Compound; Symmetry; Case; Method; Remark; Result
AlCuTi2; Pmmm; neutral missing copper atom, 32-atom simulation cell; DFT (PBE); -; density of states within about 0.4 eV of the Fermi level 0.979 states/eV per atom
LiFeP; P4/nmm; Sb substituting for P, 12.5% Sb; AM05; -; density of states within about 0.4 eV of the Fermi level 0.533 states/eV per atom
Ta3Hf2C5; C2/m; neutral missing tantalum atom (site 2 of 2), 30-atom simulation cell; DFT (PBE); -; density of states within about 0.4 eV of the Fermi level 0.231 states/eV per atom
Mo2WNbSe8; P-6m2; substitutional bismuth on the selenium site (site 4 of 4), substituted fraction x = 1/24; DFT (LDA); -; density of states within about 0.4 eV of the Fermi level 0.381 states/eV per atom
ZrHfCN; R3m; neutral hydrogen in an interstitial position, 28-atom simulation cell; DFT (r2SCAN); -; density of states within about 0.4 eV of the Fermi level 0.216 states/eV per atom
Al2Pt2CoTi; Amm2; substitutional niobium on the titanium site, substituted fraction x = 1/6; DFT (PBE); -; "density of states within about 0.4 eV of the Fermi level 0.685 states/eV per atom; spin polarisation near the Fermi level 3.69 %; largest spin moment on one atom 0.526 μB"
AlCuNi; I4mm; substitutional indium on the aluminum site, substituted fraction x = 1/9; DFT (PBEsol); -; density of states within about 0.4 eV of the Fermi level 0.438 states/eV per atom
Ge5C3; Cm; substitutional arsenic on the carbon site (site 2 of 3), dopant: As, 16.7%; DFT (PBEsol); -; density of states within about 0.4 eV of the Fermi level 0.195 states/eV per atom
VN; P63/mmc; substitutional manganese on the vanadium site, substituted fraction x = 1/18; DFT (PBE); doubtful; density of states within about 0.4 eV of the Fermi level 0.507 states/eV per atom
Ge2BiGaTe5; P3m1; substitutional bromine on the tellurium site (site 4 of 5), dopant: Br, 20%; r2SCAN+rVV10; -; density of states within about 0.4 eV of the Fermi level 0.269 states/eV per atom
MoN; P63/mmc; neutral B interstitial, 32-atom cell; PW91; -; density of states within about 0.4 eV of the Fermi level 0.361 states/eV per atom
LaAgMg2; Fm-3m; -; DFT (PBEsol); -; "density of states within about 0.4 eV of the Fermi level 0.504 states/eV per atom; shear modulus (Hill average) 18.20 GPa; Young's modulus (Hill average) 48.64 GPa; elastic constant C11 70.38 GPa; elastic constant C12 39.17 GPa; elastic constant C44 20.16 GPa"
MoRu5; P-6m2; Co substituting for Ru (site 3 of 3), 20% Co; DFT (LDA); -; "density of states within about 0.4 eV of the Fermi level 0.994 states/eV per atom; spin polarisation near the Fermi level -0.84 %; net spin moment of the cell 1.191 μB"
Ta4ZrC5; R-3m; neutral zirconium on the tantalum site (site 2 of 2), 40-atom simulation cell; DFT (r2SCAN); -; density of states within about 0.4 eV of the Fermi level 0.278 states/eV per atom
ordered Ge0.5SiSn0.5C; P3m1; substitutional nitrogen on the carbon site (next to 1 Si), dopant: N, 25%; DFT (PBEsol); doubtful; density of states within about 0.4 eV of the Fermi level 0.138 states/eV per atom
ordered Hf0.5Ti0.5VZn6; I4/mmm; -; DFT (r2SCAN); -; "density of states within about 0.4 eV of the Fermi level 0.536 states/eV per atom; energy of mixing from TiVZn6 and HfVZn6 in the P4/mmm structure 3.855 meV/atom"